DFT results

Within r2SCAN+rVV10, S2Sb (C2/m) is found to have a ρ_calc of 3.85 g/cm^3 and an E_coh of 3.21 eV/atom.
NaP3Zn4 (P4/mmm) was studied in rev-vdW-DF2, where its cell volume per atom equals 19.0 Å^3/atom.